- ScIn2N3 (space group Immm): HSE06 theoretical largest energy gap near the Fermi level 1.913 eV, theoretical electronic gap between occupied and empty levels 1.913 eV
- ordered Sn$_{0.5}$Ge$_{0.5}$O$_{2}$ (space group C2/m): DD-r2SCANH theoretical largest energy gap near the Fermi level 5.688 eV, theoretical electronic gap between occupied and empty levels 5.688 eV
- Mg2PbSnSe4 (space group Pmm2): MVS theoretical largest energy gap near the Fermi level 0.975 eV, theoretical electronic gap between occupied and empty levels 0.975 eV
- Na2TiGeO5 (space group P4/nmm), In substituting for Ge, 1 in 4: HSE06 theoretical largest energy gap near the Fermi level 4.819 eV, theoretical electronic gap between occupied and empty levels 0.000 eV, net spin magnetisation per cell 1 μB, largest atomic spin magnetic moment 0.113 μB
- chalcopyrite copper indium sulfide, Ta substituting for In, 1 in 8: HSE06 theoretical largest energy gap near the Fermi level 0.719 eV, theoretical electronic gap between occupied and empty levels 0.152 eV, net spin magnetisation per cell 1.998 μB, largest atomic spin magnetic moment 1.227 μB [measured: undoped CuInS2 (I-42d): band gap = 1.55 eV (bulk)]
- 2H-WS2 (space group P63/mmc): r2SCAN theoretical largest energy gap near the Fermi level 1.101 eV, theoretical electronic gap between occupied and empty levels 1.101 eV [measured: band gap = 1.35 eV (2H, single crystal, 300 K, indirect, optical absorption)]
- cubic CaSiO3 perovskite (space group Pm-3m), Ba substituting for Ca, 1 in 8: GW (G0W0@r2SCAN) theoretical largest energy gap near the Fermi level 6.221 eV, theoretical electronic gap between occupied and empty levels 6.221 eV
- YInAl6N8 (space group Pm), neutral N vacancy (site 2 of 8), 32-atom cell: B3LYP theoretical largest energy gap near the Fermi level 1.977 eV, theoretical electronic gap between occupied and empty levels 0.698 eV, net spin magnetisation per cell 1 μB, largest atomic spin magnetic moment 0.104 μB
- SrCaCr2O8 (space group I-4m2), neutral Cr vacancy (site 1 of 2), 36-atom cell: HSE06 theoretical largest energy gap near the Fermi level 2.715 eV, theoretical electronic gap between occupied and empty levels 2.715 eV, net spin magnetisation per cell 6 μB, largest atomic spin magnetic moment 1.406 μB
- RbK2Bi (space group Fm-3m, no. 225): HSE06 theoretical largest energy gap near the Fermi level 0.748 eV, theoretical electronic gap between occupied and empty levels 0.748 eV
- Bi$_{4}$Sb$_{2}$SeTe$_{8}$ (space group P3m1): CAM-B3LYP theoretical largest energy gap near the Fermi level 2.659 eV, theoretical electronic gap between occupied and empty levels 2.659 eV
- Zn$_{2}$BiSbO$_{6}$ (space group R$\bar{3}$), Se substituting for O, 1 in 18: vdW-DF2 theoretical largest energy gap near the Fermi level 2.268 eV, theoretical electronic gap between occupied and empty levels 2.268 eV
- Ga$_{5}$AlP$_{3}$Sb$_{3}$ (space group Pmm2), neutral Ga antisite on the Sb site (site 3 of 3), 24-atom cell: HSE06 (remark: doubtful) theoretical largest energy gap near the Fermi level 0.337 eV
- Mn3B2O6 (space group Pnnm): HSE06 (remark: not the ground state) theoretical largest energy gap near the Fermi level 3.374 eV, theoretical electronic gap between occupied and empty levels 3.374 eV, largest atomic spin magnetic moment 4.455 μB
- PdTeO3 (space group P21/m), S substituting for O (3-fold site), 1 in 18: HISS theoretical largest energy gap near the Fermi level 3.111 eV, theoretical electronic gap between occupied and empty levels 3.111 eV
- Cs2PtCl2Br2 (space group Pmm2, no. 25): HSE06 theoretical largest energy gap near the Fermi level 3.377 eV, theoretical electronic gap between occupied and empty levels 3.377 eV